Simulation summary

rhombohedral GeTe (11-20), 4.2 Å thin film by HSE06@PBE → theoretical minimum direct energy gap 0.969 eV
AuHO2 (Pmn21), sheet, 5 layers by HSE06@PBE → theoretical minimum direct energy gap 2.971 eV
tetragonal HfSrO3 by LDA (remark: doubtful: it includes the strain energy of another functional's geometry) → heat of formation -3.78 eV per atom [experiment: HfSrO3 (Pnma): formation enthalpy -426.26 kcal/mol (298 K)]
ordered Hf0.5Zr0.5N (11-20) (P-6m2), 4.7 Å thin film by PBEsol → E_vac − EF 3.72 eV
corundum V2O3 by PBEsol → lattice parameter a 4.776 Å, unit-cell parameter c 14.24 Å, ρ_calc 5.308 g/cm3, mean nearest-neighbour distance 1.948 Å, separation of the closest pair of atoms 1.948 Å [experiment: a = 4.952, c = 14.003 Å (corundum, single crystal, metallic phase), density 4.843 g/cm³ (295.2 K)]
Ag3Ca3AsP2 (P-62m) by WC (remark: doubtful: it includes the strain energy of another functional's geometry) → heat of formation -0.86 eV per atom
titanium manganese oxide Ti3MnO8 (P63mc), neutral manganese antisite on the titanium site (Mn_{Ti}), 24-site supercell by LDA+U → total spin moment ms of the cell 9.001 μB, highest spin moment of any atom 3.179 μB
HgMg3S2Se2 (P3m1), (11-20) surface, 6.2 Å film by PBEsol → theoretical minimum direct energy gap 2.092 eV
Co-Al compound CoAl4 (I4/m), (0 0 1) slab, 3.8 Å thin film by PBEsol (remark: doubtful) → density of states within about 0.2 eV of the Fermi energy 0.655 states/eV per atom
ordered Ta0.5Nb0.5N (Pc) by BLYP (remark: doubtful: it includes the strain energy of another functional's geometry) → heat of formation -1.02 eV per atom
β-PbO (Pbcm), sheet, N = 2 layers by r2SCAN → hole eff. mass (directional harmonic avg.) 2.508 m_e
tantalum tungsten silicide TaWSi4 (Cmmm), (0 1 0) slab, 11.9 Å thin film by PBEsol → surface energy γ 2.49 J m-2